Calculated properties

The (010) surface of RbKSe5 (Cm) (16.8 Å film) was studied in hybrid DFT (HSE06) (remark: doubtful: the cells may differ in a second way, such as a distortion that only some of them made, so their differences needn't come from the stated change), where its electron affinity equals 3.01 eV. a HgZn<sub>2</sub>SSe<sub>2</sub>(010) slab (Cm) (8.0 Å thick layer) was studied in WC, where its electron affinity equals 4.02 eV. The (100) surface of Cs2Tl3Cl5 (C2/m) (20.0 Å film) was studied in HISS, where its electron affinity equals 2.01 eV. Within rVV10, a sheet of TiCl2 (R3m) (4 layers) (remark: doubtful) is found to have an electron affinity of 3.73 eV. Within hybrid DFT (HSE06), the (110) surface of Fr2Se3 (Cmc21) (19.5 Å film) is found to have an electron affinity of 2.31 eV. The (100) surface of Sr4PbSe5 (I4/m) (14.7 Å film) was studied in r2SCAN+rVV10, where its electron affinity equals 2.19 eV. a scheelite lutetium orthophosphate(001) slab (11.0 Å thick layer) was studied in hybrid DFT (HSE06), where its electron affinity equals 1.74 eV. a Rb<sub>2</sub>Te<sub>5</sub>(001) slab (C2/m) (10.2 Å thick layer) was studied in r2SCAN+rVV10, where its electron affinity equals 2.67 eV. Within DFT (PBEsol), a film, in (11-20) orientation, of KCuTe (≈11-Å-thick layer with the outermost K substituted by Cs, indices in the ordered crystal's lattice basis) is found to have an electron affinity of 2.09 eV. a LiOsF<sub>6</sub>(10-10) slab (R-3) (4.6 Å thick layer) was studied in WC, where its electron affinity equals 6.69 eV. Within r2SCAN+D3(BJ), a 2D form of Zr<sub>3</sub>Ti<sub>2</sub>S<sub>10</sub> (C2/m) (2L) (remark: doubtful) is found to have an electron affinity of 5.69 eV. a Ca<sub>2</sub>FeN<sub>2</sub>(001) slab (C2/m) (16.9 Å thick layer) was studied in hybrid DFT (HSE06) (remark: not the ground state; doubtful), where its electron affinity equals 1.28 eV. a PdZnF<sub>6</sub>(11-20) slab (R-3) (12.5 Å thick layer) was studied in hybrid DFT (HSE06), where its electron affinity equals 7.47 eV. Within DFT (PBEsol), a Cd<sub>6</sub>Se<sub>5</sub>Te(10-10) slab (P31m) (6.5 Å thick layer) is found to have an electron affinity of 3.97 eV. Within DFT (PBEsol), a RbBr<sub>2</sub>Cl(010) slab (Cm) (12.8 Å thick layer) is found to have an electron affinity of 4.30 eV. Within DFT (r2SCAN), the (100) surface of α-YSF (P4/nmm) (20.5 Å film) is found to have an electron affinity of 3.85 eV. Within hybrid DFT (HSE06), an Ag<sub>2</sub>Cr<sub>2</sub>SiS<sub>6</sub>(010) slab (C2/m) (5.1 Å thick layer) (remark: not the ground state) is found to have an electron affinity of 4.88 eV. an In<sub>2</sub>Al<sub>3</sub>P<sub>4</sub>Sb(11-20) slab (R3m) (8.2 Å thick layer) was studied in DFT (PBEsol), where its electron affinity equals 4.22 eV. The (010) surface of AgZnInSe3 (Cm) (6.2 Å film) was studied in BEEF-vdW, where its electron affinity equals 4.55 eV. Within SG4, a Bi<sub>2</sub>Te<sub>2</sub>Se(100) slab (P2<sub>1</sub>/m) (12.3 Å thick layer) is found to have an electron affinity of 4.45 eV. a ScNbPt<sub>2</sub>Sn<sub>2</sub>(100) slab (Pmn2<sub>1</sub>) (4.4 Å thick layer) was studied in DFT (r2SCAN), where its electron affinity equals 4.12 eV. When Al2O3 (phase not stated) is measured, the electron affinity is 1.35 eV. Within sX-LDA, an aluminum oxide(001) slab (C2/c) (11.6 Å thick layer) is found to have an electron affinity of 2.40 eV. Within N12, a Rb<sub>4</sub>HfTe<sub>4</sub>(110) slab (I-42m) (20.9 Å thick layer) is found to have an electron affinity of 1.64 eV. Within hybrid DFT (HSE06), the (010) surface of CdZn3Te4 (Cm) (6.5 Å film) is found to have an electron affinity of 3.31 eV. Within DFT (PBEsol), a Ga<sub>6</sub>PAs<sub>5</sub>(010) slab (Cm) (17.9 Å thick layer) is found to have an electron affinity of 4.14 eV. Within hybrid DFT (HSE06), a MgCdHg<sub>2</sub>Te<sub>4</sub>(11-20) slab (R3m) (4.6 Å thick layer) is found to have an electron affinity of 3.28 eV. A 2D form of In<sub>3</sub>GaSe<sub>4</sub> (Cm) (2L) was studied in HISS+SOC (remark: doubtful), where its electron affinity equals 4.08 eV. A neutral Ga-on-Te antisite (site 6 of 6) in a sheet of InGa2Te3 (36-atom cell) was studied in HSE03 (remark: doubtful), where its electron affinity equals 4.64 eV. Within HSEsol, a CsAlSe<sub>2</sub>(001) slab (C2/c) (16.6 Å thick layer) is found to have an electron affinity of 2.30 eV. The (001) surface of LaCrF6 (Fm-3m) (4.2 Å film) was studied in HSE12s, where its electron affinity equals 3.24 eV. Within hybrid DFT (HSE06), a BaCuBiSe<sub>3</sub>(010) slab (P2<sub>1</sub>/m) (4.2 Å thick layer) is found to have an electron affinity of 2.71 eV. Within DFT (PBEsol), the (11-20) surface of BaV2F6 (P-31m) (8.3 Å film) (remark: not the ground state) is found to have an electron affinity of 2.47 eV.